When a-In₂O₃ with interstitial O (at a site where it relaxes in charge state 0 to a peroxide ion, with O–In bonds of 2.22, 2.28 and 2.34 Å on one O and 2.15 and 2.51 Å on the other) is calculated with DFT-r2SCAN (remark: a learned potential made the glass; not checked against measurements, and a related check on crystals missed; the RPA puts such levels lower in energy; one site in one model), the Ec − ε(0/-2) is 0.24 eV. When the exchange reaction TiI₄(g) + Zn(C₂H₅)₂(g) → Ti(C₂H₅)I₃(g) + Zn(C₂H₅)I(g) is calculated with ωB97X-D3(BJ), the entropy of reaction at 298 K and 1 bar is 22.6 J/(mol K) and the zero-point vibrational energy contribution to the heat of reaction is -1.6 kJ/mol. We ran ωB97M-V/SMD//B3LYP-D4 with no outer waters on the aqueous conversion of [Fe(C3H2O4)(H2O)4] (octahedral, quintet, ligand bound by 2 carboxyl O) to [Fe(C3H2O4)(H2O)5] (octahedral, quintet, ligand bound by 1 carboxyl O) (balanced by liquid water; ligand, in any protonation state: malonate) (remark: not checked against measurements) and found that its change in standard Gibbs free energy at 25 °C is 22.3 kJ/mol. When the reaction O-H* + AlMe2(OiPr) → O-AlMe2* + iPrOH (AlMe2(OiPr) = isopropoxodimethylaluminium) at a full inhibitor layer of bis(dimethylamino)dimethylsilane (bound by SiMe2(NMe2)2 + H* → SiC4H12N* + C2H7N; 2.1 per nm²) on a-SiO₂ slab with 4.1 surface OH per nm² (supercell area 1.45 nm², p_gas = 10 Pa) is calculated with transition-state theory on r²SCAN+rVV10 (remark: not checked against measurements; one patch of a glass that a learned potential made; the slab has a lower form; with estimated vibrations), the Arrhenius activation energy for desorption of the gaseous product at 250 °C is 0.91 eV, the log10 of the pre-exponential factor for product desorption in s⁻¹ at 250 °C is 17.0 and the log10[k_des(product) (s⁻¹)] at 250 °C is 8.2. We ran r²SCAN+rVV10 on the band of the rock of AsH2 bonded to Si (one mode per cell) at the reacting site after the step AsH3(g) → AsH2* + H* (at the two atoms of one dimer (bare Si and bare Si)) on adsorbate-free Si(001)-(2x1) (supercell cross-section 2.4 nm²) (remark: the product may have lower forms) and found that its harmonic frequency is 638 cm-1 and its harmonic band position after H → D exchange is 467 cm-1. We ran r²SCAN with spin–orbit coupling on monoclinic CaSb₂ (P2₁/m) (geometry optimized at the r²SCAN level, axis convention b < a < c) (remark: without dispersion, so weakly bound layers or chains may lie too far apart) and found that its resistivity times electron mean free path (same λ for all states, from the directional mean of the conductivity) is 71.8 ×10⁻¹⁶ Ω m². When gaseous IrO (name: iridium monoxide) is calculated with ωB97M-V//ωB97X-D3(BJ) (remark: a ground state's spin is unsure), the spin multiplicity of the ground state is 4. We ran RPBE on rescaled r²SCAN geometries on an unsupported nanowire of diameter 0.78 nm with its axis along [100], made of cubic CoSi (P2₁3) (wire stoichiometry Co₁₀Si₁₀, 20 atoms in the 1D unit cell, temperature 300 K, axial current flow) (remark: not checked against measurements; functionals differ widely on its moments; another spin state competes) and found that its ballistic conductance Gb with EF shifted by -0.2 eV is 2.58 G₀, its ballistic conductance Gb with EF shifted by -0.1 eV is 1.91 G₀, its ballistic conductance Gb with EF shifted by +0.1 eV is 2.18 G₀ and its ballistic conductance Gb with EF shifted by +0.2 eV is 2.22 G₀.